Simulation summary

With r2SCAN meta-GGA, we obtain for MgCd2ZnS4 (P3m1, #156) (uniaxial [1-100] strain of +1%) an avg. transverse strain ε_T of -0.337 %.
Calculations on silicon-II (uniaxial [110] strain of +2.4%) with DFT (PBEsol) yield an avg. transverse strain ε_T of -0.707 %.